Calculated properties

Calculations on Hf incorporated on the Nb sublattice (Hf_Nb) in L12 NbRu3 (1 in 8) with AM05 yield a DOS near EF (about ±0.4 eV) of 1.151 states/eV per atom. With DFT (PBEsol), we obtain for intermetallic La3LuCo2Sn5 [Cm, No. 8] a DOS near EF (about ±0.4 eV) of 0.780 states/eV per atom and a mixing energy relative to Lu4Co2Sn5 and La4Co2Sn5 in the C2/m structure of 18.73 meV/atom. Calculations on a neutral Te monovacancy (V_Te) (site 2 of 2) in Hf3Se4Te2 [P3m1, No. 156] (36-atom cell) with r2SCAN+D3(BJ) yield a DOS near EF (about ±0.4 eV) of 0.251 states/eV per atom. Calculations on neutral He in an interstitial position (He_i) in scandium copper oxide ScCu2O4 [I41/a, No. 88] (28-atom cell) with r2SCAN meta-GGA yield a DOS near EF (about ±0.4 eV) of 0.216 states/eV per atom, a spin polarization around the Fermi energy of 77.71 %, a net spin magnetisation per cell of 4 μ_B and a largest on-site spin moment of 0.530 μ_B. With HSE06 hybrid DFT, we obtain for neutral H in an interstitial position (H_i) in vanadium aluminum carbide V3AlC2 [P63/mmc, No. 194] (48-atom cell) a DOS near EF (about ±0.4 eV) of 0.353 states/eV per atom. Calculations on a neutral Zn monovacancy (V_Zn) in intermetallic BaRh2Zn [R3m, No. 160] (32-atom cell) with BEEF-vdW yield a DOS near EF (about ±0.4 eV) of 0.945 states/eV per atom. With DFT (PBEsol), we obtain for a neutral Rh-on-Ga antisite (12-fold site) in Rh2Ga5 [P-1] (28-atom cell) a DOS near EF (about ±0.4 eV) of 0.283 states/eV per atom. With r2SCAN+D3(BJ)+SOC, we obtain for TiTa2Nb3C3 [R3] a DOS near EF (about ±0.4 eV) of 0.498 states/eV per atom. Calculations on A15 V3Ge [Pm-3n, No. 223] with HSE06 hybrid DFT yield a DOS near EF (about ±0.4 eV) of 0.895 states/eV per atom. Calculations on a neutral La interstitial (La_i) in intermetallic LaAu4AgGa2 [R-3m, No. 166] (32-atom cell) with r2SCAN meta-GGA yield a DOS near EF (about ±0.4 eV) of 0.386 states/eV per atom. Calculations on neutral antisite Co on the Nb sublattice (Co_Nb) in intermetallic NbCo4Cu [F-43m, No. 216] (24-atom cell) with r2SCAN+rVV10 yield a DOS near EF (about ±0.4 eV) of 0.939 states/eV per atom, a spin polarization around the Fermi energy of -53.60 %, a net spin magnetisation per cell of 27.38 μ_B and a largest on-site spin moment of 2.149 μ_B. With HISS, we obtain for Fe substituting for Rh (site 4 of 5) in Ru7Rh5 [P3m1] (6.67% Fe) (remark: doubtful: the cells may be in different spin or electronic states, so their differences needn't come from the stated change) a DOS near EF (about ±0.4 eV) of 0.630 states/eV per atom, a spin polarization around the Fermi energy of 2.30 % and a net spin magnetisation per cell of 2.663 μ_B. With r2SCAN+D3(BJ), we obtain for Cl incorporated on the Ga sublattice (Cl_Ga) in beta-GaTe (1 in 16) a DOS near EF (about ±0.4 eV) of 0.192 states/eV per atom. Calculations on a neutral Zr interstitial (Zr_i) in zirconium tantalum carbide Zr2TaC2 [C2/c, No. 15] (30-atom cell) with DFT (PBEsol) yield a DOS near EF (about ±0.4 eV) of 0.390 states/eV per atom. Calculations on a neutral Ni-on-P antisite in HfNiP [Pnma] (24-atom cell) with DFT (PBEsol) yield a DOS near EF (about ±0.4 eV) of 0.521 states/eV per atom. Calculations on intermetallic MgTi3Co4 [R-3m, No. 166] with N12 yield a DOS near EF (about ±0.4 eV) of 0.815 states/eV per atom, a spin polarization around the Fermi energy of 20.28 % and a largest on-site spin moment of 0.695 μ_B. With DFT (PBEsol), we obtain for a neutral Ge monovacancy (V_Ge) (site 2 of 3) in scandium germanide ScGe2 [C2/c, No. 15] (48-atom cell) a DOS near EF (about ±0.4 eV) of 0.433 states/eV per atom. With r2SCAN meta-GGA, we obtain for a neutral Cu monovacancy (V_Cu) (next to 10 Cu and 2 Si) in copper silicide Cu7Si [Fm-3m, No. 225] (32-atom cell) a DOS near EF (about ±0.4 eV) of 0.270 states/eV per atom. Calculations on Br substituting for Se (site 1 of 2) in Ta2WSe2Te4 [P3m1] (1 in 8) with rev-vdW-DF2 (remark: doubtful: the cells may differ in a second way, such as a distortion that only some of them made, so their differences needn't come from the stated change) yield a DOS near EF (about ±0.4 eV) of 0.629 states/eV per atom. With DFT (PBEsol), we obtain for the gold germanide Au8Ge [I4/mmm, No. 139] a DOS near EF (about ±0.4 eV) of 0.347 states/eV per atom. Calculations on Sc5Si3 [P63/mcm] with OFR2 yield a DOS near EF (about ±0.4 eV) of 0.635 states/eV per atom. Calculations on intermetallic LaCoAl [Pbcm, No. 57] with HISS (remark: doubtful: it relaxed to a cell whose proportions differ from the given one's by over 8%) yield a DOS near EF (about ±0.4 eV) of 0.299 states/eV per atom. With r2SCAN+D3(BJ), we obtain for Sb4As2Te3Se [Cm] a DOS near EF (about ±0.4 eV) of 0.164 states/eV per atom and a mixing energy relative to Sb2AsTe2 and Sb2AsSe2 in the C2/m structure of 8.913 meV/atom. With AM05, we obtain for Hf incorporated on the Ti sublattice (Hf_Ti) (next to 4 Co, 4 Mo and 6 Ti) in intermetallic Ti4MoCo3 [P4/mmm, No. 123] (1 in 16) a DOS near EF (about ±0.4 eV) of 1.037 states/eV per atom.